- Y$_{4}$GaN$_{5}$ (space group Imm2): PET-OMat-S+D3(BJ) (machine-learned potential) softest optical mode frequency at q = 0 (negative if unstable) 78.82 cm-1
- YNaAs$_{2}$O$_{7}$ (space group C2), +1% uniaxial strain along [100]: r2SCAN softest optical mode frequency at q = 0 (negative if unstable) -25.23 cm-1, ⟨ε$_{∞}$⟩ 2.892, mean long-wavelength refractive index 1.701
- CsBrF2 (space group Pnnm): r2SCAN+D4 softest optical mode frequency at q = 0 (negative if unstable) 24.24 cm-1, ⟨ε$_{∞}$⟩ 2.303, mean long-wavelength refractive index 1.517
- α-AuTi, +3.38% shear strain between [110] and [001]: PBEsol softest optical mode frequency at q = 0 (negative if unstable) 102.6 cm-1